DFT results

Crystal	Symmetry	System	Functional	Remark	Result
SnS₂	I4₁/amd	Fe_Sn center, 1 in every 8 substituted	HSE06	-	calculated gap between filled and empty levels 1.334 eV; net spin moment of the cell 2 μB; largest spin moment on one atom 2.356 μB
Al2B6N5P3	P3m1	Ge substituting for P (site 1 of 3), 16.7% Ge	PBEsol	-	calculated gap between filled and empty levels 0.000 eV
TaVO₄	P2/c	v_O⁰ center (next to 1 Ta and 2 V), 24 atoms/cell	HSE06	-	calculated gap between filled and empty levels 1.192 eV; net spin moment of the cell 8 μB; largest spin moment on one atom 1.710 μB
Sn₂Pb₅Se₇	C2/m	I_Se center (site 4 of 4), 1 in every 14 substituted	LDA	-	calculated gap between filled and empty levels 0.000 eV
CuC₂NH₂Br	-	Te_Br center in a sheet, 16.7% Te doping	HSE06	-	calculated gap between filled and empty levels 0.945 eV; net spin moment of the cell 1 μB; largest spin moment on one atom 0.281 μB
SnHf₂S₅Se	P3m1	P_Se center, 1 in every 4 substituted	vdW-DF2	doubtful: the moment doesn't fit the electron count, so bands are partly filled on this k-mesh	calculated gap between filled and empty levels 0.000 eV
VCdCsCl₆	P312	Xeᵢ⁰ center, 27 atoms/cell	HSE06	-	calculated gap between filled and empty levels 2.969 eV; net spin moment of the cell 6 μB; largest spin moment on one atom 1.831 μB
ZrTe	-	neutral Te vacancy in a sheet, 36-atom cell	HSE12s	doubtful	calculated gap between filled and empty levels 0.056 eV; net spin moment of the cell 2 μB
PtHfSi	Pnma	Fe_Si center, 1 in every 8 substituted	N12-SX	-	calculated gap between filled and empty levels 0.000 eV; largest spin moment on one atom 2.166 μB
BiRh₂La₅	Fmmm	-	r2SCAN+D3(BJ)-ATM	-	calculated gap between filled and empty levels 0.000 eV
Ga₃B₂As₅	Imm2	V_As⁰ center (next to 1 B), 50 atoms/cell	r2SCAN	-	calculated gap between filled and empty levels 0.059 eV
WMoS3Se	Imm2	neutral Mo vacancy (site 2 of 2), 24-atom cell	r2SCAN+D3(BJ)-ATM	doubtful: the moment doesn't fit the electron count, so bands are partly filled on this k-mesh	calculated gap between filled and empty levels 0.000 eV
Al₆PAs₅	P4̄m2	V_As⁰ center (site 1 of 3), 48 atoms/cell	HSE06	-	calculated gap between filled and empty levels 0.000 eV; largest spin moment on one atom 0.053 μB
CuAs₃O₈	C2/m	-	r2SCAN+D3(BJ)	-	calculated gap between filled and empty levels 0.131 eV
InZnNO	Pca2₁	V_In⁰ center, 32 atoms/cell	LDA	-	calculated gap between filled and empty levels 0.099 eV
Cd2Zn2SeTe3	P3m1	-	LDA	-	calculated gap between filled and empty levels 0.047 eV